Simulation summary

Within r²SCAN+rVV10, Mg(CH2N5)2·4H2O in P-1 is found to have a CBM effective mass of 4.30 m0.

barium bismuth osmium oxide (BaBiOsO6) in P312 was studied in DFT-r2SCAN, where its average osmium spin moment with its induced spin polarisation included equals 0.99 μ_B.